Calculated properties

Calculations on a supported Cu_4 cluster on bare m-WO₃(001) (prior to any reaction with the substrate) with rev-vdW-DF2 (remark: the same calculation in r2SCAN+rVV10 missed its lab check; the flat form isn't level) yield a total energy difference, heaped or upright configuration minus flat-lying configuration of 0.00 eV.
Calculations on MoCl₅ on the fluorinated β-Ga₂O₃(010) surface carrying 2.9 terminal and 8.7 bridging F atoms per nm² (coverage 0.73 per nm², reacted: split into MoFCl4 (with F from the surface, on F and Ga) and Cl (on Ga), 1 Mo-Cl bond opened) with rev-vdW-DF2//r2SCAN+rVV10 (remark: not checked against measurements; the surface is metastable, as it has a lower form; other products may be lower) yield a reactive adsorption energy E_ads vs. gas-phase adsorbate (more negative = stronger binding) of -1.72 eV.
With HSE06-D3(BJ)//r2SCAN+rVV10, we obtain for the etch step (*Si)3CH + CF3(g) → (*Si)3C• + CHF3(g) (CF3• taking H) on (0001̄) face of 4H-SiC with one hydrogen atom bonded to every surface carbon atom (periodic slab with a lateral area of 0.98 nm²) (remark: on the hexagonally stacked one of this polytype's two terraces) a calculated HOMO–LUMO gap of the thin slab before the step, including surface states of 3.52 eV, a pre-reaction highest occupied energy level of the slab with respect to vacuum of -4.45 eV, a slab conduction band minimum (CBM) including surface states, relative to vacuum, before reaction of -0.93 eV, a calculated transition-state bandgap of the thin slab with surface states of 1.67 eV, a calculated band gap Eg of the thin slab after reaction (surface states included, any gas-phase product removed) of 1.86 eV and a highest occupied energy level of the slab relative to vacuum after the reaction step and removal of any gaseous product of -4.57 eV.
With one-shot HSE06 on r2SCAN+rVV10 orbitals and geometries, we obtain for a T-phase (P42/nmc) Hf₀.₅Zr₀.₅O₂ (101) film with 6 layers of metal ions and vacuum on both sides (indexed on a 3.6 × 3.6 × 5.2 Å cell, Hf and Zr in alternate planes, 1×2 cell, bare, doped with 2 Y for Hf and 1 O vacancy per 90 Å² cell, dopants in the outermost cation layer at the face with the lower vacuum level before doping) (remark: not checked against measurements; the doped film is only metastable) an E_sol (from bixbyite Y₂O₃, releasing m-HfO₂) of -1.001 eV per Y.
Calculations on sulfur at the oxygen position next to an oxygen vacancy in wurtzite ZnO (charge +1, spin 1/2, about Cs symmetry, nucleus: Zn with 3 O at 1.93 to 1.94 Å, 3.07 Å from the atom with the most spin, mean of 2 alike) with r2SCAN on HSE06 geometries (remark: this charge is never the stable one; the isotropic part lacks core polarization) yield an a_iso(⁶⁷Zn) of 75.1 MHz and a ⁶⁷Zn dipolar hyperfine coupling T (A∥ = a_iso + 2T) of 6.40 MHz.
With optB88-vdW//rev-vdW-DF2, we obtain for the reaction CH4* → CH3* + H* on Rh(100) (remark: the same calculation in rev-vdW-DF2 missed its lab check) an Ea from the adsorbed reactant of 0.56 eV and a TS energy vs. gas-phase reactant of 0.37 eV.
Calculations on an interstitial C defect in the near-interface region of a SiO₂/4H-SiC(11̄00) stack (in SiO₂ (amorphous), d = 5.1 Å from interface 2, bonded neighbours 1 O + 1 Si and 1 O + 2 Si in charge states +2 and -2, respectively) with r2SCAN (remark: one site in one model; a metastable level in HSE06; includes a wider rearrangement of the stack; the defect moves or rebonds away from this site; not converged with the cell's size; the same calculation in HSE06 missed its lab check) yield a thermodynamic transition level ε(+2/+1) relative to the 4H-SiC valence band maximum of 0.72 eV.
With harmonic transition-state theory on RPBE//rev-vdW-DF2, we obtain for the reaction Ru(CH3C(CH2)CHC(CH2)CH2)(dmpd)* → Ru(dmpd)* + CH3C(CH2)CHC(CH2)CH2* on Ru(10-15) (dmpd: 2,4-dimethylpentadienyl) (remark: only an estimate, as no saddle converged) a log₁₀ of the forward rate constant kf (s⁻¹) at 200 °C of 6.3, a log₁₀ of the forward rate constant kf (s⁻¹) at 300 °C of 7.6, a log₁₀ of the forward rate constant kf (s⁻¹) at 400 °C of 8.5 and a log₁₀(k_−1/s⁻¹), reverse step, per site with θ = 1 for each reacting adsorbate, T = 300 °C of -2.6.